Calculated properties

With AM05, we obtain for CrReB2 in Amm2 a formation energy of -0.42 eV per atom. Calculations on CrBa2SbSO5 in I4mm with WC yield a magnetic moment of 0.30 μB per atom. Calculations on CuMgSe2 in Cm with PBEsol+DMFT yield a largest lasting moment of a d shell in the paramagnet of 0.012 μB, a largest instantaneous moment of a d shell of 0.319 μB and a mass enhancement of the quasiparticles of 1.002. Calculations on NiRhMo2 in P4/mmm with PET-OMAD-S (machine-learned potential) (remark: without LO-TO splitting) yield a highest zone-center phonon of 218 cm⁻¹. With LAK, we obtain for ScSbO4 in Cmmm a calculated band gap of 2.48 eV. Calculations on Pd2TaHf3Sb6 in Fmm2 with r2SCAN yield a density of 10.60 g/cm³, a mean distance to the nearest neighbour of 2.879 Å, a lattice constant a of 7.760 Å, a lattice constant b of 7.935 Å, a lattice constant c of 16.90 Å and a mean distance from Ta to its 9 nearest neighbours of 2.926 Å. Calculations on RhPt in P4/mmm with r2SCAN yield a density of states within about 0.2 eV of the Fermi level of 1.704 states/eV per atom, a Drude plasma energy (mean over directions) of 9.127 eV, a Drude plasma energy (in the basal plane) of 9.031 eV, a Drude plasma energy (along c) of 9.318 eV, a resistivity times mean free path, ρλ (mean over directions) of 3.314 10⁻¹⁶ Ω m² and a resistivity times mean free path, ρλ (in the basal plane) of 3.369 10⁻¹⁶ Ω m². With HSE06+D3(BJ), we obtain for PtSn2Zr2S10 in P-3m1 (under 1.5 GPa) (remark: without LO-TO splitting) a highest zone-center phonon of 390 cm⁻¹.